Calculated properties

HSE run on MgAg2SrCl6 (R3) finished: theoretical minimum direct band gap = 4.20 eV, theoretical fundamental gap including spin–orbit effects = 4.14 eV
HSE run on RaB2H6 (R3m) finished: theoretical minimum direct band gap = 5.00 eV, theoretical fundamental gap including spin–orbit effects = 4.77 eV, theoretical lowest direct bandgap including spin-orbit interaction = 5.00 eV
HSE run on PaCd2Na3S6 (C2/m) finished: theoretical minimum direct band gap = 3.05 eV, theoretical fundamental gap including spin–orbit effects = 2.86 eV, theoretical lowest direct bandgap including spin-orbit interaction = 2.88 eV
r²SCAN+rVV10 run on LuGeTe3 (P-31m) finished: theoretical minimum direct band gap = 1.23 eV, theoretical fundamental gap including spin–orbit effects = 0.57 eV